Simulation summary

| crystal | space group | system | lab value | functional | remark | result |
|---|---|---|---|---|---|---|
| Pt3Ge | C2/m | - | - | DFT-r2SCAN | - | calculated VBM–CBM gap 0.00 eV |
| beta-VTeO4 | P21/c | - | - | DFT-r2SCAN | - | G 30 GPa; Young's modulus E 72 GPa |
| CrFeO₃ | R32, rhombohedral | - | - | r²SCAN+U | - | formation energy per atom -2.02 eV per atom |
| NiZnP | F-43m | - | - | DFT-r2SCAN | - | total magnetic moment per atom 0.00 Bohr magnetons per atom |
| V₂Bi₂₄O₄₁ | P222, orthorhombic | - | - | DFT-r2SCAN | - | formation energy per atom -1.45 eV per atom |
| ScZr2Ni2 | R-3 | (12-32) surface, no spin | - | DFT-r2SCAN | perhaps lowered by a distortion | surface energy per unit area 1.75 J m⁻² |
| ZrHf₂Sc₂Si₃ | Cmcm, orthorhombic | (110) facet | - | DFT-r2SCAN | - | surface energy per unit area 1.85 J m⁻² |
| ZnTi₂O₁₀As₂ | P2₁/c, monoclinic | - | - | r²SCAN+rVV10 | - | electron density-of-states effective mass 7.32 m₀; valence-band DOS effective mass 5.99 m₀; minimum energy separation to the next conduction band for states near the CBM 0.00 eV; minimum directional electron effective mass 4.70 m₀; largest principal value of the conduction-band effective mass tensor 10.81 m₀; magnitude of the exchange splitting of the conduction band edge 0.00 eV |
| nickel | Fm-3m, cubic | - | density 8.9 g/cm³ (fibre) | DFT-r2SCAN | - | calculated density 9.27 g cm⁻³ |
| Sn₇MoMg₈Sb₁₅Te | P1, triclinic | - | - | r²SCANh | - | calculated density 4.67 g cm⁻³; formation energy with respect to competing phases 109 meV atom⁻¹ |
| Zn₆La₁₀O₂₁ | Fmm2, orthorhombic | - | - | r²SCAN+U | - | G 50 GPa; Young's modulus E 133 GPa |
| PdBa₂Se | R-3m, rhombohedral | - | - | r²SCANh | - | total magnetic moment per atom 0.00 Bohr magnetons per atom |
| Sn3Sb2Te3 | R3m | - | - | r²SCAN+rVV10 | - | V/N 32.0 Å³ per atom |
| CsBaSr2Mg7Al9N16 | P1 | - | - | DFT-r2SCAN | - | V/N 12.6 Å³ per atom |
| Mn₄Si₇ | P-4c2, tetragonal | - | - | DFT-HSE06 | the magnetic order is undecided | maximum local magnetic moment 2.44 μ_B; Js 0.00 T |
| WLi₃Cs₂As₃Se | Pc, monoclinic | (012) facet | - | DFT-r2SCAN | - | surface energy per unit area 0.39 J m⁻² |
| HfSe₂Cl₂ | C2/m, monoclinic | - | - | r²SCAN+rVV10 | - | formation energy per atom -1.54 eV per atom |
| In₂Mn₃Cl₈ | P6₃/mmc, hexagonal | - | - | r²SCAN+rVV10 | - | calculated density 3.25 g cm⁻³; formation energy with respect to competing phases 44 meV atom⁻¹; cohesion energy 3.44 eV per atom |
| GaNi₃Ge₂Si₃ | Imm2, orthorhombic | (100) facet, without spin polarization | - | DFT-r2SCAN | - | work function Φ 4.82 eV |
| Ta4Mo3Os | Pmmm | - | - | DFT-r2SCAN | - | V/N 16.5 Å³ per atom |
| Li2ZnF4 | P4122 | (110) surface | - | DFT-r2SCAN | - | surface energy per unit area 0.55 J m⁻² |
| BiCuS2 | Pnma | - | band gap 1.65 eV (approximate value) | DFT-HSE06 | - | calculated VBM–CBM gap 1.24 eV |
| VAg₂LaO₅ | I4/mcm, tetragonal | - | - | DFT-PBEsol | - | total magnetic moment per atom 0.00 Bohr magnetons per atom |
| CsGaGe4Se10 | I-4 | - | - | r²SCAN+rVV10 | - | calculated density 3.64 g cm⁻³; formation energy with respect to competing phases 25 meV atom⁻¹; cohesion energy 3.43 eV per atom |